compound	space group	case	functional	remark	result
nickel silicide NiSi	Pnma, #62	C-N pair (C off-centre on a vacant Ni site and N off-centre on a vacant Ni site), MnP structure type, 96-site cell, pair separation 2.80 Å (site separation 2.65 Å), no common host neighbour, C with 4 Si neighbours, N with 3 Si and 1 Ni neighbours	r²SCAN	-	shortest N-Si interatomic distance 1.79 angstrom; displacement of N from the ideal lattice site 1.05 angstrom
MgAl2O4	Fd-3m	spinel structure, in tension along [100], other stresses relaxed	r²SCAN	-	relative change in volume ΔV/V_0 under 1% tensile strain 0.3 %; relative change in volume ΔV/V_0 under 2.5% tensile strain 0.7 %; relative change in volume ΔV/V_0 under 5% tensile strain 1.6 %; relative change in volume ΔV/V_0 under 7.5% tensile strain 2.5 %; relative change in volume ΔV/V_0 under 10% tensile strain 3.5 %; relative change in volume ΔV/V_0 under 12.5% tensile strain 4.6 %
the reaction HN(CH3)2* → N(CH3)2* + H* on Al/Ru-terminated RuAl(110)	-	-	harmonic transition-state theory on RPBE//rev-vdW-DF2	-	log10 k_fwd (s⁻¹) at 200 °C 4.0; log10 k_fwd (s⁻¹) at 300 °C 5.7; log10 k_fwd (s⁻¹) at 400 °C 6.9; log10 of the site-normalized backward rate constant in s⁻¹ at unit coverages, 300 °C 6.9; log10 of the reactive uptake coefficient per gas-surface collision at T = 300 °C -7.9
SiO2(101) (α-cristobalite, 4.9 single silanols/nm²)	-	band of the C-C stretch of CH3 bonded to C (mixed with the C-C stretch of CH2 bonded to C and Si; one mode per cell) at the reacting site after the step O-H* + Si(nPr)Cl3 → O-Si(nPr)Cl2* + HCl, 1.6 nm² surface cell	r2SCAN+rVV10	the product may have lower forms	average length of the stretching bonds 1.523 angstrom; Cartesian harmonic force constant k coupling the two atoms along their bond 18.4 eV/Å²; proportion of the band due to the named motion 68 %
ceria (CeO2)	Fm-3m	Gd on Ce's site, with the pure elements as reservoirs	r2SCAN with HSE06 band edges	the guest's 4f shell is frozen; not checked against measurements	formation energy with the Fermi level at midgap 1.50 eV; stable charge state q at midgap E_F -1 e
pristine Ni(111)	-	C atom (in C2H5S; bonded to 3 H and C) of reacted EtSH (split into C2H5S (on Ni) and H (on Ni)), at a coverage of 1.20/nm²	r2SCAN ΔSCF on r2SCAN+rVV10 geometries	not checked against measurements; other products may be lower; the hole is probably overscreened in this small cell	core-level C 1s binding-energy shift (relative to C bonded to 3 H and C in gaseous EtSH, after adding the adsorbate-free surface's work function) -1.09 eV; final-state (screening) part of the C 1s shift (relative to C bonded to 3 H and C in gaseous EtSH, after adding the adsorbate-free surface's work function) -2.07 eV
NbAl3	I4/mmm	D022 structure, in shear on (110) along [1-10], other stresses relaxed	r²SCAN	-	deformation energy (1.4% strain in shear) 0.8 meV/atom; deformation energy (3.5% strain in shear) 5.0 meV/atom; deformation energy (7% strain in shear) 19.9 meV/atom; deformation energy (10.5% strain in shear) 44.4 meV/atom; deformation energy (14% strain in shear) 77.4 meV/atom; deformation energy (17.5% strain in shear) 117.5 meV/atom
adsorbed AlH2Cl on Al-terminated Ni2Al3(10-11)	-	-	RPBE//rev-vdW-DF2	the same calculation in rev-vdW-DF2 missed its lab check on binding energies	adsorption free energy in the harmonic approximation at 200 °C and 10 Pa -0.53 eV; adsorption free energy in the harmonic approximation at 300 °C and 10 Pa -0.27 eV; adsorption free energy in the harmonic approximation at 400 °C and 10 Pa -0.02 eV